Relaxed structures from a DFT study of these cases:
- a 2-atom Al cluster on monolayer MoTe2
- a single Al adatom on monolayer MoTe2
- a 3-atom Al cluster on monolayer MoTe2
- a 4-atom Al cluster on monolayer MoTe2
- a 5-atom Al cluster on monolayer MoTe2
- a 6-atom Al cluster on monolayer MoTe2

They can include metastable forms and reference structures, such as a clean host or a free molecule. Learned potentials proposed many of the starting structures, and made any amorphous part.

A slab (AlMo16Te32, net moment 1 μB), relaxed in r2SCAN+rVV10:
49
Lattice="14.1584 0 0 7.0792 12.2615 0 0 0 22.1" pbc="T T F"
Te 1.76 1.016 1.986
Te 5.309 1.02 2.025
Te 8.857 1.018 1.987
Te 12.389 1.022 1.996
Te 3.537 4.088 2.024
Te 7.078 4.086 2.025
Te 10.617 4.085 1.995
Te 14.161 4.085 1.997
Te 5.31 7.161 1.987
Te 8.846 7.151 1.996
Te 12.39 7.153 2.006
Te 15.932 7.153 1.992
Te 7.079 10.218 1.996
Te 10.618 10.221 1.997
Te 14.161 10.221 1.992
Te 17.699 10.218 2
Mo 10.62 0.004 3.792
Mo 8.882 3.029 3.797
Mo 15.896 3.028 3.797
Mo 5.306 3.065 3.81
Mo 12.388 3.071 3.789
Mo 10.613 6.128 3.792
Mo 14.168 6.131 3.793
Mo 7.064 6.177 3.797
Mo 17.712 6.178 3.796
Mo 5.313 9.195 3.792
Mo 8.854 9.193 3.789
Mo 12.394 9.204 3.792
Mo 15.919 9.191 3.788
Mo 10.57 12.253 3.797
Mo 14.207 12.25 3.796
Mo 21.235 12.26 3.793
Te 1.745 1.008 5.611
Te 5.312 0.981 5.573
Te 8.873 1.008 5.608
Te 12.389 1.022 5.583
Te 3.505 4.11 5.574
Te 7.11 4.104 5.577
Te 10.63 4.086 5.588
Te 14.147 4.087 5.586
Te 5.309 7.18 5.608
Te 8.853 7.162 5.588
Te 12.389 7.153 5.58
Te 15.924 7.165 5.59
Te 7.079 10.218 5.583
Te 10.613 10.209 5.586
Te 14.167 10.208 5.59
Te 17.697 10.218 5.579
Al 5.298 3.058 7.633

A slab (AlMo16Te32, net moment 1 μB), relaxed in r2SCAN+rVV10:
49
Lattice="14.1584 0 0 7.0792 12.2615 0 0 0 22.1" pbc="T T F"
Te 1.769 1.022 1.999
Te 5.307 1.022 2.004
Te 8.847 1.018 2.008
Te 12.392 1.024 1.997
Te 3.541 4.088 2.006
Te 7.082 4.09 1.992
Te 10.617 4.082 1.997
Te 14.158 4.086 1.999
Te 5.313 7.153 1.992
Te 8.852 7.154 1.994
Te 12.39 7.152 1.988
Te 15.928 7.15 2.004
Te 7.074 10.219 1.998
Te 10.619 10.22 1.988
Te 14.157 10.217 1.995
Te 17.694 10.218 2.008
Mo 10.629 0.006 3.804
Mo 14.156 0.001 3.795
Mo 5.319 3.07 3.795
Mo 8.841 3.079 3.788
Mo 12.388 3.063 3.795
Mo 15.925 3.063 3.795
Mo 3.549 6.137 3.795
Mo 7.08 6.131 3.789
Mo 10.624 6.13 3.787
Mo 14.156 6.13 3.794
Mo 5.316 9.182 3.788
Mo 8.851 9.201 3.787
Mo 12.372 9.187 3.78
Mo 15.921 9.194 3.801
Mo 10.617 12.26 3.794
Mo 14.152 12.257 3.801
Te 1.769 1.021 5.591
Te 5.3 1.026 5.588
Te 8.846 1.005 5.595
Te 12.4 1.028 5.597
Te 3.542 4.089 5.586
Te 7.079 4.099 5.595
Te 10.617 4.093 5.584
Te 14.157 4.087 5.591
Te 5.319 7.146 5.596
Te 15.927 7.143 5.588
Te 8.853 7.155 5.58
Te 12.384 7.154 5.588
Te 7.083 10.214 5.584
Te 10.617 10.213 5.588
Te 14.176 10.228 5.614
Te 17.681 10.224 5.596
Al 15.958 11.261 7.848

A slab (AlMo16Te32, net moment 1 μB), relaxed in r2SCAN+rVV10:
49
Lattice="14.1584 0 0 7.0792 12.2615 0 0 0 22.1" pbc="T T F"
Te 1.761 1.021 1.966
Te 12.39 1.02 1.996
Te 8.898 1.05 1.97
Te 3.555 4.077 1.986
Te 7.089 4.075 1.994
Te 10.619 4.087 1.995
Te 14.17 4.094 2.015
Te 8.845 7.141 1.992
Te 12.383 7.143 1.965
Te 5.305 7.15 2.004
Te 15.926 7.171 1.986
Te 7.069 10.218 1.993
Te 10.583 10.199 1.971
Te 17.692 10.231 1.993
Te 5.327 0.971 2.087
Te 14.119 10.262 2.091
Mo 0.008 0.014 3.783
Mo 10.625 0.002 3.802
Mo 1.799 3.045 3.787
Mo 5.324 3.103 3.798
Mo 8.858 3.069 3.803
Mo 12.382 3.061 3.789
Mo 7.084 6.116 3.789
Mo 10.635 6.127 3.783
Mo 17.679 6.12 3.784
Mo 14.155 6.166 3.787
Mo 12.269 9.128 3.795
Mo 8.831 9.183 3.786
Mo 15.968 9.19 3.797
Mo 19.457 9.208 3.789
Mo 10.507 12.194 3.794
Mo 7.25 0.105 3.853
Te 5.261 1.006 5.526
Te 14.117 10.189 5.521
Te 1.743 1.024 5.607
Te 12.415 1.023 5.582
Te 3.541 4.092 5.59
Te 7.086 4.099 5.603
Te 10.635 4.108 5.585
Te 14.171 4.095 5.56
Te 8.846 7.142 5.576
Te 12.377 7.126 5.609
Te 5.304 7.15 5.567
Te 15.932 7.152 5.59
Te 7.071 10.218 5.575
Te 10.562 10.187 5.616
Te 17.711 10.217 5.604
Te 8.978 1.095 5.684
Al 14.101 12.227 7.541

A slab (AlMo16Te32), relaxed in PBEsol:
49
Lattice="13.9651 0 0 6.9826 12.0942 0 0 0 21.7983" pbc="T T F"
Te 1.754 0.999 1.934
Te 12.216 0.999 1.916
Te 3.498 4.04 1.91
Te 6.988 4.031 1.915
Te 10.465 4.033 1.913
Te 5.233 7.054 1.916
Te 8.725 7.06 1.942
Te 12.215 7.067 1.936
Te 15.721 7.056 1.911
Te 6.985 10.072 1.944
Te 10.474 10.08 1.876
Te 17.459 10.084 1.911
Te 5.246 0.998 1.998
Te 8.71 0.998 1.991
Te 13.96 4.028 1.961
Te 13.962 10.091 2
Mo 13.956 0.01 3.73
Mo 1.787 3.024 3.735
Mo 12.172 2.999 3.736
Mo 5.243 3.081 3.741
Mo 8.729 3.066 3.745
Mo 3.49 6.046 3.727
Mo 6.965 6.034 3.731
Mo 10.476 6.032 3.73
Mo 13.985 6.081 3.734
Mo 15.769 9.049 3.74
Mo 8.781 9.1 3.735
Mo 12.135 9.093 3.746
Mo 19.178 9.063 3.732
Mo 10.451 12.013 3.747
Mo 17.49 12.069 3.746
Mo 6.982 0.001 3.824
Te 1.732 1.002 5.536
Te 5.157 1.053 5.541
Te 13.961 4.029 5.507
Te 12.206 7.046 5.535
Te 5.234 7.053 5.539
Te 8.723 7.057 5.52
Te 13.965 9.987 5.538
Te 6.982 10.072 5.519
Te 8.797 1.047 5.553
Te 12.238 1.001 5.557
Te 3.486 4.059 5.556
Te 6.987 4.055 5.567
Te 10.479 4.051 5.56
Te 15.732 7.036 5.555
Te 10.456 10.07 5.618
Te 17.479 10.07 5.572
Al 13.918 12.063 7.477

A slab (AlMo16Te32, net moment 1 μB), relaxed in rev-vdW-DF2:
49
Lattice="14.1524 0 0 7.0762 12.2564 0 0 0 22.0907" pbc="T T F"
Te 8.881 1.042 1.948
Te 1.761 1.022 1.951
Te 12.381 1.018 1.983
Te 3.551 4.077 1.969
Te 7.085 4.077 1.976
Te 10.611 4.085 1.982
Te 14.162 4.091 2
Te 5.304 7.147 1.986
Te 8.842 7.142 1.977
Te 12.38 7.143 1.951
Te 15.921 7.165 1.969
Te 7.068 10.214 1.977
Te 10.585 10.197 1.954
Te 17.688 10.225 1.975
Te 5.323 0.978 2.063
Te 14.123 10.249 2.063
Mo 0.011 0.014 3.783
Mo 10.607 0.003 3.799
Mo 7.23 0.089 3.845
Mo 1.797 3.043 3.787
Mo 5.322 3.104 3.794
Mo 8.845 3.056 3.799
Mo 12.375 3.059 3.789
Mo 7.081 6.117 3.788
Mo 10.632 6.13 3.783
Mo 17.674 6.119 3.784
Mo 14.149 6.163 3.787
Mo 12.279 9.134 3.793
Mo 8.832 9.184 3.785
Mo 15.964 9.185 3.795
Mo 19.452 9.202 3.788
Mo 10.511 12.196 3.793
Te 5.261 1.011 5.539
Te 14.121 10.179 5.539
Te 1.745 1.024 5.623
Te 12.403 1.02 5.596
Te 3.54 4.091 5.605
Te 7.082 4.099 5.617
Te 10.623 4.103 5.596
Te 14.164 4.092 5.575
Te 5.303 7.147 5.584
Te 8.843 7.144 5.591
Te 12.373 7.128 5.623
Te 15.928 7.148 5.605
Te 7.07 10.214 5.591
Te 10.566 10.186 5.631
Te 17.705 10.212 5.617
Te 8.954 1.084 5.691
Al 14.074 12.211 7.629

A slab (Al2Mo16Te32, net moment 2 μB), relaxed in r2SCAN+rVV10:
50
Lattice="14.1584 0 0 7.0792 12.2615 0 0 0 22.1" pbc="T T F"
Te 1.77 1.022 1.997
Te 5.312 1.023 2.012
Te 8.85 1.025 2
Te 12.386 1.034 1.967
Te 3.539 4.087 1.991
Te 7.08 4.088 1.99
Te 10.617 4.084 1.989
Te 14.16 4.083 1.987
Te 5.311 7.159 2.039
Te 8.849 7.161 1.998
Te 12.386 7.162 1.98
Te 15.929 7.161 1.996
Te 7.087 10.217 2.001
Te 10.615 10.214 2.013
Te 14.166 10.214 2.016
Te 17.691 10.217 2
Mo 10.642 0.018 3.775
Mo 14.13 0.022 3.772
Mo 1.775 3.069 3.79
Mo 5.31 3.08 3.797
Mo 8.84 3.071 3.79
Mo 12.388 3.057 3.78
Mo 7.119 6.103 3.8
Mo 10.627 6.131 3.773
Mo 14.148 6.133 3.771
Mo 17.659 6.106 3.798
Mo 8.85 9.181 3.812
Mo 12.389 9.188 3.799
Mo 15.932 9.182 3.815
Mo 19.464 9.239 3.799
Mo 10.614 12.26 3.799
Mo 14.165 12.26 3.801
Te 1.753 1.024 5.576
Te 5.309 1.026 5.588
Te 8.864 1.027 5.58
Te 12.386 1.038 5.597
Te 3.533 4.075 5.599
Te 7.084 4.073 5.605
Te 10.623 4.088 5.574
Te 14.152 4.092 5.571
Te 5.309 7.145 5.571
Te 8.868 7.138 5.603
Te 12.389 7.139 5.583
Te 15.91 7.133 5.602
Te 7.08 10.225 5.612
Te 10.624 10.218 5.596
Te 14.156 10.217 5.596
Te 17.701 10.222 5.616
Al 6.661 8.344 7.882
Al 18.136 8.342 7.894

A slab (Al2Mo16Te32, net moment 2 μB), relaxed in r2SCAN+rVV10:
50
Lattice="14.1584 0 0 7.0792 12.2615 0 0 0 22.1" pbc="T T F"
Te 1.759 1.03 1.994
Te 5.303 1.026 2.03
Te 8.855 1.026 1.984
Te 12.384 1.025 1.996
Te 3.526 4.094 1.997
Te 7.088 4.095 1.983
Te 10.619 4.086 2.013
Te 14.167 4.084 2.025
Te 5.309 7.15 1.994
Te 8.851 7.152 2
Te 12.392 7.153 2.016
Te 15.922 7.157 1.991
Te 7.082 10.217 1.988
Te 10.616 10.208 1.983
Te 14.159 10.21 1.987
Te 17.694 10.219 1.999
Mo 10.612 0.005 3.79
Mo 1.789 3.053 3.818
Mo 5.32 3.125 3.785
Mo 8.834 3.057 3.797
Mo 12.386 3.058 3.805
Mo 7.082 6.124 3.792
Mo 10.613 6.133 3.801
Mo 14.172 6.14 3.806
Mo 17.686 6.145 3.781
Mo 5.317 9.195 3.784
Mo 8.854 9.198 3.791
Mo 12.386 9.215 3.797
Mo 15.921 9.192 3.791
Mo 10.573 12.223 3.784
Mo 14.203 12.236 3.783
Mo 21.228 12.255 3.779
Te 5.314 1.02 5.512
Te 1.773 1.011 5.619
Te 8.852 1.016 5.601
Te 12.386 1.01 5.588
Te 3.55 4.092 5.616
Te 7.083 4.095 5.604
Te 10.612 4.084 5.591
Te 14.162 4.086 5.597
Te 5.308 7.157 5.58
Te 8.843 7.157 5.59
Te 12.389 7.16 5.589
Te 15.935 7.162 5.598
Te 7.077 10.216 5.584
Te 10.613 10.213 5.605
Te 14.164 10.218 5.602
Te 17.703 10.213 5.579
Al 3.84 1.844 7.829
Al 6.116 0.507 8.203

A slab (Al2Mo16Te32, net moment 2 μB), relaxed in r2SCAN+rVV10:
50
Lattice="14.1584 0 0 7.0792 12.2615 0 0 0 22.1" pbc="T T F"
Te 14.107 4.119 1.937
Te 5.322 1.018 2.031
Te 8.853 1.021 1.993
Te 12.4 1.024 1.992
Te 3.546 4.081 2.036
Te 7.087 4.093 1.986
Te 10.613 4.083 2.005
Te 15.926 7.146 2
Te 5.307 7.153 1.988
Te 8.838 7.157 2.01
Te 12.381 7.153 1.998
Te 7.084 10.221 1.984
Te 10.62 10.187 1.969
Te 14.157 10.207 1.994
Te 17.703 10.219 2.004
Te 1.805 1.038 2.06
Mo 10.628 0.015 3.789
Mo 5.373 3.082 3.813
Mo 8.839 3.068 3.795
Mo 12.405 3.074 3.791
Mo 15.809 3.175 3.781
Mo 7.06 6.126 3.795
Mo 10.616 6.131 3.793
Mo 14.141 6.115 3.792
Mo 17.71 6.165 3.798
Mo 5.327 9.19 3.79
Mo 8.848 9.215 3.795
Mo 12.374 9.187 3.795
Mo 15.922 9.189 3.789
Mo 10.67 12.149 3.804
Mo 14.2 12.233 3.795
Mo 21.211 12.232 3.793
Te 1.786 1.052 5.508
Te 5.342 1.004 5.599
Te 8.87 1.018 5.593
Te 12.389 1.026 5.587
Te 3.517 4.092 5.552
Te 7.109 4.109 5.616
Te 10.619 4.084 5.581
Te 14.102 4.122 5.639
Te 12.382 7.148 5.59
Te 5.311 7.168 5.601
Te 8.84 7.156 5.579
Te 15.915 7.156 5.583
Te 7.074 10.214 5.601
Te 10.616 10.165 5.632
Te 14.167 10.194 5.592
Te 17.702 10.219 5.571
Al 3.427 0.517 7.772
Al 4.854 2.895 7.788

A slab (Al2Mo16Te32, net moment 2 μB), relaxed in r2SCAN+rVV10:
50
Lattice="14.1584 0 0 7.0792 12.2615 0 0 0 22.1" pbc="T T F"
Te 5.315 7.103 1.941
Te 1.778 1.024 1.983
Te 5.306 1.016 2.003
Te 8.82 1.049 1.969
Te 12.391 1.028 2.012
Te 3.538 4.089 2.008
Te 7.079 4.084 1.989
Te 10.607 4.089 1.993
Te 14.155 4.089 1.993
Te 8.837 7.146 1.996
Te 12.389 7.155 2.003
Te 15.935 7.162 2
Te 7.081 10.22 2.004
Te 10.62 10.21 1.995
Te 14.167 10.218 2.009
Te 17.735 10.239 2.087
Mo 0.039 0.021 3.796
Mo 7.094 0.006 3.794
Mo 10.544 0.131 3.807
Mo 1.764 3.055 3.791
Mo 5.321 3.066 3.791
Mo 8.834 3.074 3.797
Mo 12.38 3.092 3.789
Mo 3.56 6.147 3.794
Mo 7.054 6.114 3.789
Mo 10.607 6.127 3.788
Mo 14.167 6.127 3.789
Mo 5.389 9.04 3.792
Mo 8.857 9.187 3.788
Mo 12.383 9.196 3.8
Mo 15.894 9.175 3.813
Mo 10.607 12.257 3.792
Te 17.768 10.228 5.506
Te 1.783 1.028 5.603
Te 5.294 1.024 5.577
Te 12.411 1.049 5.585
Te 8.795 1.064 5.637
Te 3.538 4.084 5.576
Te 7.071 4.093 5.593
Te 10.612 4.103 5.59
Te 14.157 4.088 5.588
Te 5.324 7.091 5.645
Te 8.839 7.145 5.577
Te 12.379 7.141 5.581
Te 15.932 7.131 5.599
Te 7.099 10.211 5.58
Te 10.604 10.213 5.589
Te 14.138 10.236 5.598
Al 15.99 9.646 7.734
Al 17.41 12.028 7.737

A slab (Al2Mo16Te32), relaxed in PBEsol:
50
Lattice="13.9651 0 0 6.9826 12.0942 0 0 0 21.7983" pbc="T T F"
Te 1.742 1.006 1.935
Te 8.727 1.007 1.925
Te 12.219 0.999 1.927
Te 3.49 4.036 1.935
Te 6.979 4.035 1.945
Te 10.475 4.029 1.942
Te 13.968 4.03 1.931
Te 5.236 7.049 1.94
Te 8.731 7.054 1.907
Te 12.222 7.057 1.943
Te 15.719 7.06 1.928
Te 6.988 10.081 1.942
Te 10.47 10.081 1.945
Te 13.965 10.08 1.926
Te 17.453 10.08 1.917
Te 5.228 1.013 1.997
Mo 13.956 0.006 3.743
Mo 1.762 3.013 3.735
Mo 8.726 3.014 3.743
Mo 12.226 3.008 3.737
Mo 13.982 6.05 3.737
Mo 7.01 6.058 3.734
Mo 10.457 6.057 3.734
Mo 17.448 6.052 3.744
Mo 8.734 9.042 3.734
Mo 12.225 9.079 3.745
Mo 15.713 9.078 3.732
Mo 19.189 9.077 3.731
Mo 14.005 12.071 3.746
Mo 17.451 12.089 3.732
Mo 5.222 3.066 3.766
Mo 10.431 12.086 3.768
Te 5.26 0.996 5.544
Te 12.202 1.002 5.546
Te 10.483 4.034 5.535
Te 13.963 4.033 5.533
Te 12.222 7.046 5.536
Te 5.245 7.063 5.531
Te 15.708 7.072 5.546
Te 6.979 10.067 5.53
Te 17.454 10.08 5.542
Te 1.72 1.034 5.574
Te 8.748 1.004 5.556
Te 3.456 4.038 5.574
Te 7.003 4.056 5.552
Te 8.735 7.051 5.57
Te 10.463 10.049 5.555
Te 13.978 10.065 5.557
Al 3.493 0.435 7.716
Al 4.848 2.82 7.726

A slab (Al2Mo16Te32), relaxed in rev-vdW-DF2:
50
Lattice="14.1524 0 0 7.0762 12.2564 0 0 0 22.0907" pbc="T T F"
Te 1.765 1.021 1.981
Te 5.3 1.025 2.03
Te 8.845 1.02 1.974
Te 12.38 1.014 1.975
Te 3.538 4.089 1.979
Te 7.075 4.086 1.988
Te 10.616 4.082 1.985
Te 14.153 4.086 1.977
Te 5.306 7.147 1.982
Te 8.851 7.147 1.952
Te 12.387 7.15 1.984
Te 15.927 7.156 1.976
Te 7.078 10.216 1.983
Te 10.613 10.212 1.985
Te 14.153 10.215 1.976
Te 17.686 10.217 1.968
Mo 14.141 0.002 3.793
Mo 12.387 3.05 3.79
Mo 1.784 3.058 3.785
Mo 5.293 3.096 3.813
Mo 8.847 3.057 3.794
Mo 7.101 6.141 3.78
Mo 10.603 6.136 3.785
Mo 14.166 6.133 3.79
Mo 17.684 6.135 3.793
Mo 8.848 9.166 3.781
Mo 12.388 9.194 3.794
Mo 15.924 9.198 3.788
Mo 19.449 9.198 3.784
Mo 10.581 12.249 3.811
Mo 14.184 12.241 3.797
Mo 17.686 12.252 3.788
Te 1.753 1.044 5.62
Te 5.317 1.014 5.616
Te 8.858 1.019 5.613
Te 12.37 1.016 5.606
Te 3.51 4.09 5.624
Te 7.095 4.11 5.6
Te 10.622 4.089 5.596
Te 14.149 4.088 5.591
Te 8.851 7.146 5.622
Te 12.385 7.141 5.597
Te 5.317 7.155 5.589
Te 15.92 7.163 5.605
Te 7.075 10.203 5.589
Te 10.603 10.185 5.601
Te 14.162 10.204 5.611
Te 17.69 10.214 5.603
Al 4.877 2.856 7.847
Al 3.485 0.479 7.856

A slab (Al3Mo16Te32, net moment 1 μB), relaxed in r2SCAN+rVV10:
51
Lattice="14.1584 0 0 7.0792 12.2615 0 0 0 22.1" pbc="T T F"
Te 1.772 0.99 1.981
Te 5.312 1.003 2.004
Te 8.837 1.014 2.018
Te 12.379 1.016 1.995
Te 3.556 4.096 1.964
Te 7.102 4.097 1.969
Te 10.62 4.089 2.012
Te 14.132 4.105 1.982
Te 5.329 7.168 1.969
Te 8.86 7.159 2.021
Te 12.39 7.161 2.001
Te 15.914 7.164 2.004
Te 7.081 10.218 2.012
Te 10.627 10.214 2.001
Te 14.15 10.213 2.022
Te 17.685 10.212 2.018
Mo 15.917 3.059 3.715
Mo 10.62 0.001 3.804
Mo 14.143 0.003 3.795
Mo 5.348 3.074 3.756
Mo 8.834 3.072 3.798
Mo 12.383 3.051 3.795
Mo 7.066 6.123 3.79
Mo 10.641 6.133 3.808
Mo 14.136 6.136 3.802
Mo 3.566 6.16 3.756
Mo 5.308 9.18 3.798
Mo 8.861 9.214 3.808
Mo 12.382 9.192 3.81
Mo 15.913 9.198 3.819
Mo 10.612 12.239 3.802
Mo 14.153 12.248 3.82
Te 3.545 4.09 5.493
Te 8.85 1.026 5.599
Te 12.379 1.016 5.603
Te 1.767 1.051 5.578
Te 5.293 1.056 5.591
Te 7.074 4.091 5.594
Te 10.616 4.082 5.594
Te 14.182 4.07 5.579
Te 5.311 7.147 5.594
Te 12.4 7.146 5.628
Te 15.949 7.121 5.591
Te 8.849 7.152 5.587
Te 7.073 10.218 5.594
Te 10.619 10.231 5.628
Te 14.149 10.212 5.62
Te 17.702 10.217 5.598
Al 3.425 1.009 7.969
Al 14.975 5.526 7.969
Al 2.923 3.731 8.104

A slab (Al3Mo16Te32, net moment 1 μB), relaxed in r2SCAN+rVV10:
51
Lattice="14.1584 0 0 7.0792 12.2615 0 0 0 22.1" pbc="T T F"
Te 1.773 1.029 2.009
Te 5.316 1.019 1.982
Te 8.853 1.024 1.986
Te 12.383 1.021 1.976
Te 3.537 4.09 2.022
Te 7.079 4.082 1.989
Te 10.618 4.084 1.981
Te 14.16 4.089 2.033
Te 5.304 7.148 2.006
Te 8.852 7.148 2
Te 12.396 7.153 2.007
Te 15.934 7.15 2.026
Te 7.076 10.22 2
Te 10.621 10.221 1.993
Te 14.158 10.228 1.977
Te 17.693 10.219 1.989
Mo 7.08 -0.001 3.781
Mo 10.624 0.001 3.782
Mo 14.142 0.007 3.787
Mo 5.33 3.037 3.784
Mo 12.347 3.038 3.787
Mo 1.781 3.069 3.819
Mo 8.853 3.068 3.782
Mo 3.542 6.127 3.825
Mo 7.081 6.123 3.789
Mo 10.62 6.115 3.791
Mo 14.164 6.139 3.817
Mo 8.852 9.197 3.788
Mo 12.395 9.214 3.785
Mo 15.913 9.234 3.783
Mo 19.46 9.199 3.79
Mo 10.635 12.26 3.789
Te 1.771 0.984 5.594
Te 5.326 1.005 5.594
Te 8.851 1.022 5.573
Te 12.374 1.009 5.595
Te 3.562 4.072 5.613
Te 7.092 4.077 5.582
Te 10.604 4.079 5.594
Te 14.136 4.076 5.587
Te 5.343 7.17 5.601
Te 8.85 7.152 5.583
Te 12.361 7.176 5.594
Te 15.926 7.179 5.608
Te 7.078 10.219 5.581
Te 10.62 10.218 5.588
Te 14.15 10.242 5.594
Te 17.693 10.233 5.583
Al 16.003 3.516 7.931
Al 14.451 5.734 7.939
Al 17.152 5.974 7.954

A slab (Al3Mo16Te32, net moment 1 μB), relaxed in r2SCAN+rVV10:
51
Lattice="14.1584 0 0 7.0792 12.2615 0 0 0 22.1" pbc="T T F"
Te 1.771 1.023 2.016
Te 5.301 1.03 1.981
Te 8.858 1.026 1.979
Te 12.381 1.019 2.003
Te 3.541 4.089 1.991
Te 7.078 4.085 1.991
Te 10.619 4.087 1.992
Te 14.156 4.096 2.005
Te 12.386 7.142 1.97
Te 5.31 7.153 1.998
Te 8.853 7.155 1.991
Te 15.931 7.157 2.03
Te 7.078 10.217 1.994
Te 10.611 10.22 1.983
Te 14.166 10.213 2.041
Te 17.697 10.215 2.023
Mo 10.606 0.013 3.803
Mo 7.076 0.054 3.779
Mo 5.302 3.062 3.786
Mo 8.849 3.061 3.782
Mo 12.385 3.065 3.791
Mo 15.935 3.082 3.796
Mo 3.56 6.111 3.797
Mo 7.084 6.128 3.783
Mo 10.628 6.135 3.783
Mo 14.129 6.14 3.802
Mo 5.328 9.188 3.797
Mo 8.85 9.202 3.786
Mo 12.345 9.16 3.779
Mo 15.954 9.188 3.836
Mo 10.637 12.253 3.795
Mo 21.227 12.253 3.796
Te 14.104 10.249 5.539
Te 1.772 1.022 5.578
Te 5.31 1.031 5.599
Te 8.838 1.037 5.603
Te 12.39 1.033 5.593
Te 3.55 4.072 5.601
Te 7.081 4.086 5.577
Te 10.612 4.091 5.578
Te 14.149 4.082 5.59
Te 5.33 7.139 5.594
Te 15.939 7.101 5.602
Te 8.853 7.151 5.576
Te 12.37 7.154 5.61
Te 7.096 10.216 5.596
Te 10.613 10.211 5.594
Te 17.746 10.232 5.61
Al 16.085 9.066 7.694
Al 13.885 10.383 8.263
Al 15.437 9.517 10.112

A slab (Al3Mo16Te32, net moment 1 μB), relaxed in r2SCAN+rVV10:
51
Lattice="14.1584 0 0 7.0792 12.2615 0 0 0 22.1" pbc="T T F"
Te 1.779 1.027 1.988
Te 5.308 1.019 2.007
Te 8.839 1.027 1.984
Te 12.39 1.03 2.013
Te 3.539 4.09 2.012
Te 7.08 4.09 2.012
Te 10.609 4.093 1.986
Te 14.169 4.093 1.988
Te 8.851 7.148 2.001
Te 12.389 7.147 2.007
Te 15.927 7.149 2.003
Te 5.31 7.152 2.002
Te 7.086 10.209 1.996
Te 10.619 10.214 2.001
Te 14.158 10.214 2.001
Te 17.693 10.21 2
Mo 10.582 0 3.778
Mo 5.309 3.063 3.801
Mo 8.858 3.057 3.797
Mo 12.388 3.117 3.782
Mo 15.92 3.059 3.799
Mo 7.08 6.139 3.802
Mo 10.613 6.12 3.796
Mo 14.164 6.121 3.797
Mo 17.698 6.139 3.803
Mo 5.313 9.192 3.79
Mo 8.858 9.185 3.794
Mo 12.388 9.196 3.795
Mo 15.918 9.186 3.796
Mo 7.113 12.253 3.779
Mo 10.61 12.257 3.795
Mo 14.167 12.259 3.795
Te 12.389 1.044 5.522
Te 1.771 1.019 5.604
Te 5.309 1.014 5.587
Te 8.846 1.02 5.605
Te 3.537 4.087 5.59
Te 7.084 4.086 5.59
Te 10.617 4.089 5.6
Te 14.159 4.089 5.6
Te 8.856 7.147 5.596
Te 12.387 7.15 5.585
Te 15.921 7.147 5.596
Te 5.311 7.16 5.6
Te 7.078 10.226 5.583
Te 10.625 10.213 5.591
Te 14.15 10.216 5.591
Te 17.7 10.228 5.576
Al 19.43 10.645 7.94
Al 12.425 1.011 8.231
Al 19.509 11.697 10.248

A slab (Al3Mo16Te32, net moment 1 μB), relaxed in r2SCAN+rVV10:
51
Lattice="14.1584 0 0 7.0792 12.2615 0 0 0 22.1" pbc="T T F"
Te 10.621 4.033 1.95
Te 1.758 1.026 2.001
Te 5.312 1.028 1.995
Te 8.843 1.021 2.015
Te 12.385 1.019 2.008
Te 3.542 4.088 2.02
Te 7.082 4.085 1.994
Te 14.156 4.076 2.001
Te 12.402 7.147 2.021
Te 5.309 7.156 1.995
Te 15.935 7.152 1.995
Te 7.035 10.246 1.951
Te 10.621 10.235 2.019
Te 14.182 10.231 1.974
Te 17.695 10.213 2.015
Te 8.87 7.165 2.053
Mo 3.54 0.048 3.796
Mo 10.618 -0.001 3.801
Mo 5.328 3.059 3.801
Mo 8.86 3.079 3.799
Mo 12.371 3.062 3.8
Mo 15.915 3.058 3.802
Mo 10.66 5.993 3.779
Mo 7.036 6.105 3.795
Mo 14.2 6.109 3.796
Mo 17.701 6.151 3.801
Mo 5.327 9.198 3.8
Mo 12.45 9.234 3.789
Mo 15.913 9.193 3.8
Mo 8.755 9.301 3.78
Mo 21.227 12.248 3.8
Mo 14.148 12.25 3.8
Te 12.398 7.147 5.521
Te 8.872 7.165 5.475
Te 10.618 10.232 5.522
Te 1.758 1.027 5.599
Te 5.314 1.029 5.603
Te 8.843 1.023 5.586
Te 12.385 1.02 5.594
Te 10.621 4.039 5.639
Te 3.542 4.089 5.583
Te 7.082 4.083 5.603
Te 14.156 4.075 5.599
Te 5.307 7.157 5.603
Te 15.936 7.152 5.603
Te 7.04 10.243 5.639
Te 14.181 10.231 5.618
Te 17.697 10.211 5.586
Al 9.4 7.473 8.158
Al 12.021 7.468 8.247
Al 10.709 9.742 8.249

A slab (Al3Mo16Te32, net moment 1 μB), relaxed in r2SCAN+rVV10:
51
Lattice="14.1584 0 0 7.0792 12.2615 0 0 0 22.1" pbc="T T F"
Te 1.77 1.023 2.016
Te 5.303 1.028 1.981
Te 8.86 1.026 1.976
Te 12.381 1.018 2.006
Te 3.539 4.09 1.99
Te 7.08 4.083 1.989
Te 10.621 4.086 1.993
Te 14.158 4.096 2.006
Te 12.389 7.141 1.974
Te 5.31 7.152 1.997
Te 8.854 7.154 1.989
Te 15.93 7.158 2.028
Te 7.077 10.218 1.99
Te 10.611 10.221 1.98
Te 14.165 10.214 2.041
Te 17.694 10.214 2.026
Mo 10.601 0.013 3.807
Mo 7.083 0.056 3.779
Mo 5.303 3.064 3.782
Mo 8.85 3.057 3.782
Mo 12.387 3.067 3.793
Mo 15.934 3.08 3.798
Mo 3.557 6.115 3.796
Mo 7.085 6.127 3.781
Mo 10.627 6.134 3.782
Mo 14.135 6.14 3.806
Mo 5.331 9.19 3.795
Mo 8.848 9.202 3.782
Mo 12.343 9.162 3.777
Mo 15.95 9.186 3.835
Mo 21.228 12.25 3.797
Mo 10.636 12.252 3.794
Te 14.095 10.254 5.546
Te 1.773 1.02 5.579
Te 5.311 1.033 5.596
Te 8.838 1.038 5.608
Te 12.39 1.032 5.593
Te 3.552 4.073 5.598
Te 7.081 4.085 5.575
Te 10.612 4.091 5.579
Te 14.15 4.081 5.593
Te 5.332 7.14 5.589
Te 15.937 7.102 5.607
Te 8.852 7.152 5.574
Te 12.369 7.154 5.608
Te 7.097 10.214 5.596
Te 10.61 10.211 5.594
Te 17.746 10.234 5.609
Al 15.933 9.177 7.656
Al 13.732 10.486 8.261
Al 15.363 9.595 10.1
